Within WC, orthorhombic Mg<sub>2</sub>CdZnTe<sub>4</sub> (Pmm2) is found to have a mean electron effective mass of 0.13 m_e.

tetragonal Ti<sub>4</sub>NbCo (P4/mmm) was studied in HSE06 (remark: without LO-TO splitting), where its highest zone-center phonon frequency equals 289 cm-1.

cubic Mn<sub>2</sub>FePb (F-43m) was studied in HSE03 (remark: not the ground state; without LO-TO splitting), where its highest zone-center phonon frequency equals 165 cm-1.

Sc2MgSi2 (P4/mbm) (on the lattice of Sc2AlSi2) was studied in PBEsol, where its resistivity from phonons at 300 K (in the basal plane) equals 28.16 μΩ cm, its resistivity from phonons at 300 K (along c) equals 24.56 μΩ cm, its electron-phonon coupling constant λ equals 0.222 and its electrons' mean free path at 300 K equals 9.327 nm.